Calculated properties

## Al2BP2As (space group P3m1), Si-for-Al substitution (site 4 of 4), 1 of 16 replaced
TASK results
calculated energy gap between occupied and unoccupied states: 0.000 eV

## Sc4HfRu (space group P4/mmm)
DFT (r2SCAN) results
enthalpy of formation: -0.23 eV per atom